First-principles data

Compound	Case	Theory	Remark	lg(k/s⁻¹) per bond from Eyring theory at 80 °C and c(etchant) = 1 mol/L	lg(k/s⁻¹) per bond from Eyring theory at 160 °C and c(etchant) = 1 mol/L
the aqueous cleavage of the Ge-H bond of GeH3-H by acid hydrolysis with H3O⁺	3 further explicit waters, etchant at 1 mol/L, direct path with no adduct	PBE0-D3(BJ)/SMD//B3LYP-D4	this method missed its lab check; the change with temperature is unreliable; ωB97M-V's barriers for Ge and SiGe are far above those from measured etch rates	-8.9	-6.2